Calculated properties

Within r2SCAN+rVV10, an orthorhombic NiGe(011)/tetragonal Li2CN2(101) stack (remark: this method failed a lab check: work of separation) is found to have an ideal work of separation of 0.52 J m⁻².
Within r2SCAN+rVV10, Ta(110) on top of Ta2O5(111) (remark: this method failed a lab check: a work of adhesion's change between two substrates) is found to have an ideal work of separation of 2.34 J m⁻², an adhesion work (no more than twice the surface energy of the metal) of 2.34 J m⁻² and a contact angle of 101 °.
P4/mmm FeNi(100) on P-3m1 La2O3(0001) was studied in r2SCAN+rVV10 (remark: this method failed a lab check: work of separation), where its ideal work of separation equals 1.83 J m⁻².
Within r2SCAN+rVV10, a hexagonal ZnO(0001)A/hexagonal InGaO3(0001) stack is found to have an ideal work of separation of 1.79 J m⁻², a shortest nearest-neighbour distance across the interface of 1.80 Å and a dipole-induced potential shift at the interface of -0.12 eV.